DFT results

When the gas-phase reaction ZnHEt → Zn + C2H6 is calculated with CCSD(T)//PBE0-D3(BJ) (remark: not checked against measurements), the reaction enthalpy at 298 K is -36.2 kJ/mol.
We ran ωB97M(2)//PBE0-D3(BJ) on the gas-phase reaction InEt2(hmds) + NH3 → InEt2(NH2) + SiMe3(NHSiMe3) (hmds: bis(trimethylsilyl)amido) (remark: not checked against measurements) and found that its reaction enthalpy at 298 K is 25.2 kJ/mol.
When the gas-phase reaction Ge(OMe)4 + H2S → Ge(OMe)3(SH) + MeOH is calculated with ωB97M-V//PBE0-D3(BJ) (remark: not checked against measurements), the reaction enthalpy at 298 K is -5.6 kJ/mol, the Gibbs energy of reaction at 298 K and 1 bar is -13 kJ/mol, the Gibbs energy of reaction at 500 K and 1 bar is -19 kJ/mol and the Gibbs energy of reaction at 700 K and 1 bar is -26 kJ/mol.
We ran CCSD(T)//ωB97X-D3(BJ) on the gas-phase protolysis Ni(CH2CHCH2)Cp + N2H4 → Ni(CH2CHCH2)(NH2NH) + CpH (remark: the same calculation in ωB97M-V missed its lab check on transition metals' reaction enthalpies; a large T1 diagnostic) and found that its reaction enthalpy at 298 K is 102.9 kJ/mol.
When the gas-phase oxidative addition Ir(C2H4)Cp + SiH2Cl2 → IrH(SiHCl2)(C2H4)Cp is calculated with ωB97M-V//ωB97X-D3(BJ) (remark: this method missed its lab check on transition metals' reaction enthalpies), the reaction enthalpy at 298 K is -274.0 kJ/mol, the Gibbs energy of reaction at 100 °C and 1 bar is -205.6 kJ/mol, the Gibbs energy of reaction at 200 °C and 1 bar is -186.6 kJ/mol, the Gibbs energy of reaction at 300 °C and 1 bar is -167.7 kJ/mol and the Gibbs energy of reaction at 400 °C and 1 bar is -148.9 kJ/mol.
When the gas-phase reaction SiHMe3 + NH3 → SiHMe2(NH2) + CH4 is calculated with ωB97M(2)//PBE0-D3(BJ), the reaction enthalpy at 298 K is -56.0 kJ/mol.
When the gas-phase ligand exchange WF6 + AlI3 → WF5I + AlFI2 is calculated with CCSD(T)//ωB97X-D3(BJ) (remark: not checked against measurements), the reaction enthalpy at 298 K is 20.4 kJ/mol.
When the gas-phase reaction TeH(NMe2) → TeH2 + MeN=CH2 is calculated with CCSD(T)//PBE0-D3(BJ) (remark: not checked against measurements), the reaction enthalpy at 298 K is 38.8 kJ/mol.
When the gas-phase reaction CH3CHNCH3 → CH3CHN + CH3 is calculated with r2SCAN-D4//PBE0-D3(BJ), the reaction enthalpy at 298 K is 281.0 kJ/mol.
We ran CCSD(T)//ωB97X-D3(BJ) on the gas-phase protolysis SiH(CH3)3 + HCl → SiCl(CH3)3 + H2 and found that its reaction enthalpy at 298 K is -100.2 kJ/mol.
We ran r2SCAN+rVV10//PBE0-D3(BJ) on the gas-phase reaction Sc(MeCp)3 → Sc(MeCp)2 + MeCp (remark: not checked against measurements) and found that its reaction enthalpy at 298 K is 284.9 kJ/mol.
We ran ωB97M-V//PBE0-D3(BJ) on the gas-phase reaction Al(N(CH3)2)2Br → AlH(N(CH3)2)Br + CH3NCH2 (remark: not checked against measurements) and found that its reaction enthalpy at 298 K is 166.2 kJ/mol.